First-principles data

* gaseous MnCp(CO)(PH3), name: carbonyl(cyclopentadienyl)(phosphine)manganese: ωB97M-V//ωB97X-D3(BJ) (remark: a ground state's spin is unsure) ΔE_elec (quintet − triplet) 0.40 eV